Compound, Space group, Case, Functional, Remark, Substitutional energy [eV]
cubic CuPt7, No. 225, "substitutional antimony on the copper site, on 1 of 4 sublattice sites", optB88-vdW, doubtful: it includes the strain energy of another functional's geometry, -0.2